Calculated properties

* Ru(EtCp)2 adsorbed on Ru(0001) precovered with 0.6 (EtCp) per nm², cell cross-section 1.59 nm^2: rev-vdW-DF2 (remark: this method missed its lab check on clean surfaces) E_ad (negative = bound) -1.28 eV, change in adsorption energy relative to the clean surface (positive = weaker binding) 0.17 eV
* amorphous Ta2O5 (OH density 4.7 nm⁻²) bearing the surface product of Mo(CO)6 → Mo(CO)5* + CO, reaction Mo(CO)5* + H2 → Mo(CO)4(H2)* + CO, 1.27 nm² supercell, gas pressure 10 Pa: transition-state theory on rev-vdW-DF2//r²SCAN+rVV10 (remark: not checked against measurements; one patch of a glass that a learned potential made; the adsorbed and transition states count from slightly different forms of the surface; the ligand could probably leave far faster unaided; the reference surface relaxed to a lower form; the saddle may be that of another motion; the slab has a lower form) log10 of the net turnover frequency in s⁻¹ at 150 °C, neglecting competing reactions -6.6, log10 of the net turnover frequency in s⁻¹ at 250 °C, neglecting competing reactions -4.2, log10 of the net turnover frequency in s⁻¹ at 350 °C, neglecting competing reactions -2.6, log10 of the net turnover frequency in s⁻¹ at 450 °C, neglecting competing reactions -1.4
* cubic Si (Fd-3m, no. 227), V substituting for Si at the 90° Shockley partial, Burgers vector 1/6⟨112⟩, line along ⟨110⟩, glide plane (111), core structure: glide set, with the double-period reconstruction, one defect per 15.4 Å of line: r2SCAN meta-GGA (remark: not checked against measurements) charge transition level ε(0/-1) at the dislocation core, relative to the bulk VBM 0.21 eV, 0/-1 charge-state transition energy in the bulk crystal, away from the dislocation, referenced to the bulk valence band edge 0.10 eV
* second intermediate in Si–O bond cleavage of Si(OSiH3)2(OCH3)-OSiH3 (SiO2 cluster model) by HF in water, 3 further explicit waters, etchant at 1 mol/L, associative path; at this point: adduct: ωB97M-V/SMD//B3LYP-D4 Wiberg bond order (WBO) of the silicon–oxygen bond to the leaving group 0.34, IAO atomic charge at the Si centre 1.92 e, partial charge on the leaving oxygen from intrinsic atomic orbital analysis -0.84 e, Si–F Wiberg index for the newly created bond 0.53
* gas-phase negative ion formation via e⁻ + GaO2 → GaO + O⁻: B2GP-PLYP-D3(BJ)//ωB97X-D3(BJ) (remark: not checked against measurements) thermochemical threshold E_th(0 K) 1.80 eV
* aqueous-phase reaction of F⁻ with SiH2(OH)-SiF3 (Si cluster model) that breaks the Si-Si bond, 3 added explicit waters, c(etchant) = 1 mol/L, along the associative path: LC-ωPBE-D3(BJ)/SMD//B3LYP-D4 (remark: this method missed its lab check; no saddle was found, so a constrained structure stands in for it; in ωB97M-V/SMD it lies below a neighboring minimum, so is no barrier from that side) free-energy change at 25 °C on going from the isolated reactants to the third transition state (formation of the Si-O bond) 28.1 kJ/mol
* clean (111) surface of copper in comparison with amorphous SiO2 bearing 4.1 OH per square nanometer, initial uptake of Hf(NO3)4 after the inhibitor acetic acid (100 Pa; a full layer wherever it stays), precursor partial pressure 10 Pa: transition-state theory on r²SCAN+rVV10 (no better than guessing on published processes) (remark: this method missed its lab check on sticking probabilities; first steps on ideal surfaces, not a film's selectivity; one patch of a glass that a learned potential made; the limits are for a further step that takes 1 s or no time; the slab has a lower form; this approach missed its lab check on selectivity; uptake on Cu(111) is rough) lower bound on log10(r_uptake on Cu(111) / r_uptake on SiO2) at 150 °C -6.2, upper bound of log_10(r_Cu(111)/r_SiO2), r = uptake rate, at 150 °C 2.9
* tetragonal Sr2Pb3 intermetallic (P4/mbm, no. 127), DFT-r2SCAN optimised crystal structure: DFT (PBEsol) average Fermi velocity 6.26 ×10⁵ m/s